Calculated properties

Formula	Method	Result
Pnma Cr3C(010) on C2/c Lu2SiO5(20-1)	r2SCAN+rVV10	shortest film–substrate distance 1.82 Å; potential step due to the interface dipole 1.71 eV
cubic HoNiSb(110) covered by tetragonal MoO₂(101)	r2SCAN+rVV10	shortest film–substrate distance 1.90 Å; potential step due to the interface dipole -0.136 eV
trigonal La₂O₃(011̄1) covered by tetragonal NbIr(100)	r2SCAN+rVV10	shortest film–substrate distance 1.99 Å; potential step due to the interface dipole 1.91 eV
Fm-3m Al(100) on Fm-3m KBr(100)	r2SCAN+rVV10	shortest film–substrate distance 3.16 Å; potential step due to the interface dipole 0.720 eV
Pnma Cr3C(010) on P63mc CdSe(10-10)	r2SCAN+rVV10	shortest film–substrate distance 2.43 Å; potential step due to the interface dipole 0.223 eV
I-42d ZnCN2(100) on I4mm Pb2ZrTiO6(100) [perovskite (110)]	r2SCAN+rVV10	shortest film–substrate distance 1.91 Å
cubic SiGe(110) covered by monoclinic Pd₇Se₂(001)	r2SCAN+rVV10	shortest film–substrate distance 2.27 Å; potential step due to the interface dipole -0.0858 eV
trigonal Ge₂Sb₂Te₅(0001) covered by orthorhombic PtSi(101)	r2SCAN+rVV10	shortest film–substrate distance 2.68 Å; potential step due to the interface dipole 0.656 eV